First-principles data

1. In4Cu15 in P4/mmm: BLYP (remark: doubtful: it includes the strain energy of another functional's geometry) enthalpy of formation 0.17 eV/atom
2. NiHf4Ge in I422: GGA-PBEsol enthalpy of formation -0.49 eV/atom
3. GaCu2Ti in Fm-3m: MACE-MPA-0 (machine-learned potential) enthalpy of formation -0.26 eV/atom
4. Pd2Ti4SiGe3 in Amm2: r²SCAN enthalpy of formation -0.68 eV/atom